UY2Rb2Se6 (C2/m) | r2SCAN+rVV10 | fully spin-polarised energy range at the top of the valence band 0.99 eV | width of the fully spin-polarized energy window above the CBM 0.86 eV